{"formula": "Ta2NbP3", "case": "(10-10) film, about 10 Å thick ({11-20} on the underlying hexagonal axes), with Mo for the outermost Ta", "xc": "r²SCAN+rVV10", "work function [eV]": 4.53}
{"formula": "CsKPdBr4", "sg": "Pmmm", "case": "neutral Br vacancy, 28-atom cell", "xc": "PBE", "mean outward shift of the defect site's first shell of neighbours [Å]": 0.215, "largest shift of a host atom [Å]": 0.312}